Computed values

Mn at the Mo(001)/TiN(001) coincidence interface, 1 solute per 0.79 nm², 8:9 surface unit cell match, twist angle 45°, TiN strain -0.7% and -0.7% by r²SCAN (remark: not checked against measurements; an idealized interface, with no sites tried inside the TiN) => free-surface segregation energy of a solute from a substitutional site in bulk Mo to the TiN fracture surface (negative if bound) 1.60 eV
S impurity at the Σ9 (221)[1-10] symmetric tilt grain boundary in body-centered cubic Mo, one segregated atom for every 0.89 nm² of boundary by r²SCAN (remark: not checked against measurements) => E(solute at its as-cleaved free-surface site) − E(solute on a substitutional site in bulk Mo) -4.53 eV